Computed values

r²SCAN+rVV10 gives polar orthorhombic (Pca21) Hf0.5Zr0.5O2 with Ge on 6.25% of the cation sites ((111) layer biaxially strained by 0%, one Hf15Zr15Ge2O64 quasirandom cell, no configurational averaging) a Q_Bader(Ge), mean of 2.52 e, a Q_Bader(Hf), mean of 2.73 e, a Q_Bader(Zr), mean of 2.69 e and a Q_Bader(O), mean of -1.35 e.
r²SCAN+rVV10 predicts that polar orthorhombic (Pca21) ZrO2 with Ge on 6.25% of the cation sites ((001) layer biaxially strained by -3%, one Zr30Ge2O64 quasirandom cell, no configurational averaging) has a Q_Bader(Ge), mean of 2.53 e, a Q_Bader(Zr), mean of 2.68 e and a Q_Bader(O), mean of -1.34 e.